Simulation summary

3R-MoSSe (space group R3m), atomically thin sheet, number of layers: 2 by r2SCAN+D3(BJ) → cleavage energy 0.51 J/m2
rhombohedral gallium(II) sulfide (space group R-3m), atomically thin sheet, number of layers: 2 by r2SCAN+D3(BJ) → cleavage energy 0.27 J/m2
alpha-GeSe (space group Pnma), sheet, 2 layers by DFT-LDA → cleavage energy 0.46 J/m2
orthorhombic carbon (space group Fmmm), atomically thin sheet, number of layers: 3 by rev-vdW-DF2 → cleavage energy 0.38 J/m2
monoclinic Bi3SbSe3Te3 (space group Pm), atomically thin sheet, layer count 1 by PBE+D3(BJ) → cleavage energy 0.42 J/m2
monoclinic BiSb3Se2Te4 (space group Cm), atomically thin sheet, number of layers: 2 by PBE+D3(BJ) → cleavage energy 0.43 J/m2
trigonal platinum disulfide (space group P-3m1), atomically thin sheet, layer count 1 by PET-OMat-S+D3(BJ) (machine-learned potential) → cleavage energy 0.60 J/m2
trigonal zirconium molybdate (space group P-3m1), atomically thin sheet, layer count 1 by PBE+D3(BJ) → cleavage energy 0.45 J/m2